At the PBEsol level, L12 ScAl3 shows an electron-phonon resistivity at 300 K along the direction of highest conductivity of 6.39 μΩ-cm, a maximum-to-minimum directional resistivity ratio of 1.00 and an electrical resistivity of a square nanowire 8 nm wide at 300 K of 26.1 μΩ-cm.
At the r2SCAN, averaged at 300 K level, CaMgZn4As4 in No. 164 shows an average effective mass of holes of 0.58 m0.
According to RPBE, TaVH3 in Cmme (compare: mixture) has a RPBE equilibrium volume of 8.19 A^3/atom, a RPBE formation energy of -0.048 eV/atom and a largest magnetic moment on any atom in GGA-RPBE of 0.00 μB.
According to r2SCAN, BaTaO3 in No. 221 has a lowest plasma energy ħω_p over all polarisations of 4.84 eV, a solar absorptance of a flat surface of 39 %, a −Re(ε)/Im(ε) at a wavelength of 633 nm of 1.67, a reflectivity at 633 nm of 58 %, a daylight transmittance at a film thickness of 10 nm of 85 % and an absolute reflectance anisotropy between polarizations at 633 nm of 0 points.